YPtGe (Pnma), r2SCAN cell and atomic positions, with c > a > b by r2SCAN + Boltzmann transport with a constant mean free path (remark: this method missed its lab check; a component's sign depends on the scattering that is assumed; so anisotropic that a polycrystal's value can lie far from the mean) -> ordinary Hall coefficient R0 at 295 K in a weak field parallel to a (negative for electron-like carriers) 4.10 ×10⁻¹⁰ m³/C, ordinary low-field Hall coefficient RH for B ∥ b at 295 K (negative for electrons) -0.202 ×10⁻¹⁰ m³/C, ordinary Hall resistivity per unit field ρH/B at 295 K for weak B along c (negative for electron-like conduction) 2.78 ×10⁻¹⁰ m³/C, direction-averaged ordinary low-field Hall coefficient RH at 295 K (negative for electrons) 2.23 ×10⁻¹⁰ m³/C
amorphous In-Ga-Zn oxide (In:Ga:Zn = 10:1:1), In atom (with a share of the trapped electrons; neighbours O at 2.10, 2.19, 2.30, 2.37 and 2.59 Å; nearest metal In at 2.90 Å; 1.7 Å from the defect) at an O vacancy (charge 0; the missing O was bonded to 2 In and 1 Ga; nearest metals In at 1.7 Å, In at 1.8 Å, Ga at 2.2 Å, In at 3.6 Å and Zn at 3.8 Å) by LAK ΔSCF on r2SCAN geometries (remark: not checked against measurements; a learned potential made the glass; it may ionize in a larger cell) -> In 3d BE shift vs. mean In BE of the defect-free film -0.65 eV
Al-terminated Al3Ta(110) with an adlayer of OH, simulation cell of 1.4 nm² in the surface plane by optB88-vdW//rev-vdW-DF2 (remark: not checked against measurements; the surface itself rearranges; at best metastable in rev-vdW-DF2) -> mean formation energy per adsorbate at 20.1 per nm², against H2O(g) and H2(g) -1.25 eV
gas-phase reaction Hf(CH3O)3Cp + SiH(NH2)3 → HfH(CH3O)3 + Si(NH2)3(cyclo[CHCHCHCHCH]), second reactant: a molecular model of a hydride on nitride; surface modeled: silicon nitride by ωB97X-D3(BJ) -> newly formed Hf–H bond distance in product 1 1.87 angstrom, Mayer bond order of the new Hf-H bond in the first product 0.95, charge on Hf in the first product from Hirshfeld population analysis 0.79 e, Si-C distance (new bond, second product) 1.91 angstrom, Mayer bond order (MBO) of the newly formed Si–C bond in the second product 0.92, Hirshfeld (stockholder) charge on the second product's Si atom 0.45 e
bare wurtzite ZnO(10-10), reaction MoO2Cl2 → MoO2Cl* + Cl* (dissociative adsorption), 1.34 nm² cell by transition-state theory on r2SCAN+rVV10 (remark: this method missed its lab check on barriers; a lower path may exist) -> log10(k/s⁻¹) from the adsorbed state at 100 °C 9.0, log10(k/s⁻¹) from the adsorbed state at 200 °C 9.6, log10(k/s⁻¹) from the adsorbed state at 300 °C 10.0, log10(k/s⁻¹) from the adsorbed state at 400 °C 10.3
Ru(cyclo[CCH2CH2CHCHCH2CH2CH]) adspecies on the (0001) surface of ruthenium by rev-vdW-DF2 -> Bader net charge Q_ads -0.22 e, change in work function due to adsorption of one adsorbate per 1.02 nm² -1.14 eV, wavenumber of the stiffest harmonic adsorbate mode 3021 cm^-1
titanium disilicide (Fddd), substitutional Ag on the Ti site (Ag_Ti), element-rich limits at μi = μi(pure element) or where a vacancy formation energy reaches zero, other compounds neglected by PBEsol on r2SCAN geometries (remark: not checked against measurements) -> solution energy of Ag under Ti-rich conditions, relative to bulk Ag 3.42 eV, solution energy of Ag under Si-rich conditions, relative to bulk Ag 1.41 eV
SiHCl3 adsorbed on the amorphous SiO2 surface carrying 4.1 OH per square nanometre, molecular adsorbate, areal density 0.69 nm⁻² by RPBE-D3//r2SCAN+rVV10 (remark: the same calculation in r2SCAN+rVV10 missed its lab check; one small patch, and a learned potential made the glass; the surface is metastable, as it has a lower form) -> binding energy to the surface (negative if bound) -0.59 eV
the aqueous cleavage of the Si-O bond of Si(OH)3-OSi(OH)3 (a cluster model of SiO2) by HF2⁻ with NH4⁺, 3 further explicit waters, etchant at 1 mol/L, its parts already together, associative path by ωB97M-V/SMD//B3LYP-D4 (remark: this method missed its lab check; in ωB97M-V/SMD it lies below a neighboring minimum, so is no barrier from that side) -> G_rel of the 2nd TS (2 H transfers, T = 25 °C, zero at isolated reactants) 33.5 kJ mol⁻¹
gas-phase dissociative electron attachment e⁻ + SbMe2(iPr) → SbMe(iPr)⁻ + CH3 by CCSD(T)//ωB97X-D3(BJ) (remark: not checked against measurements) -> thermochemical threshold at 0 K 1.50 eV
thermal ALD of RuSi on Ru/Si-terminated CsCl-type RuSi(110) from Ru(acac)3, then SiH4, then H2, doses: 10 Pa for 2 s then 100 Pa for 10 s then 100 Pa for 10 s, with 5 s purges, acac: acetylacetonate by a mean-field microkinetic model on r2SCAN+rVV10//rev-vdW-DF2 (worse than guessing on published processes) (remark: this model missed its lab check; the model has no sink for the precursor's carbon, so any that stays limits growth; saturation is unsure, as dense layers rebuild the surface; no growth of RuSi, with solid SiO2 favoured; that may be false, as this functional puts deposition too far uphill; not yet steady) -> net growth per cycle of ruthenium at a deposition temperature of 100 °C 0.00 atoms/nm², net growth per cycle of silicon at a deposition temperature of 100 °C 0.0074 atoms/nm²
RuAl (Pm-3m), in tension along [100], other stresses relaxed by DFT-r2SCAN -> energy relative to the unstrained structure at 1% tensile strain 1.0 meV atom⁻¹, energy relative to the unstrained structure at 2.5% tensile strain 5.9 meV atom⁻¹, energy relative to the unstrained structure at 5% tensile strain 22.5 meV atom⁻¹, energy relative to the unstrained structure at 7.5% tensile strain 48.4 meV atom⁻¹, energy relative to the unstrained structure at 10% tensile strain 82.4 meV atom⁻¹, energy relative to the unstrained structure at 12.5% tensile strain 123.2 meV atom⁻¹
gas-phase dissociative ionization e⁻ + YCl3(NCMe) → YCl3⁺ + MeCN + 2 e⁻, NCMe: acetonitrile by ωB97M-V//ωB97X-D3(BJ) (remark: not checked against measurements) -> thermochemical threshold at 0 K 11.94 eV
gas-phase reaction BiCl2(hmds) → BiCl2 + hmds, hmds: bis(trimethylsilyl)amido by ωB97M(2)//PBE0-D3(BJ) (remark: not checked against measurements) -> bond dissociation energy at 298 K (as an enthalpy) 275.1 kJ mol⁻¹
uncovered W(110) vs. NH2/NH-terminated amorphous Si3N4 (4.3 and 4.3 per nm² respectively), initial uptake of AlCl3 after the inhibitor aniline (100 Pa; a layer with a one-molecule gap in each cell wherever it stays), under 10 Pa of precursor by transition-state theory on rev-vdW-DF2//r2SCAN+rVV10 (no better than guessing on published processes) (remark: this method missed its lab check on sticking probabilities; first steps on ideal surfaces, not a film's selectivity; one patch of a glass that a learned potential made; the slab has a lower form; this approach missed its lab check on selectivity; uptake on Si3N4 may be too high; uptake on W(110) may be too high) -> log10 of the relative uptake rate on W(110) versus Si3N4 at 150 °C 0.0, log10 of the relative uptake rate on W(110) versus Si3N4 at 250 °C 0.0, log10 of the relative uptake rate on W(110) versus Si3N4 at 350 °C 0.0
B-tantalum(V) oxide (C2/c), Pt interstitial defect (Pt_i), under the most favourable growth conditions for the dopant, Δμ_Pt = 0 eV relative to the elemental phase by r2SCAN with HSE06 band edges (remark: not converged with the cell's size; a lower state may be missing; an unsure finite-size correction; not checked against measurements) -> formation energy at the VBM for charge state +6 -8.21 eV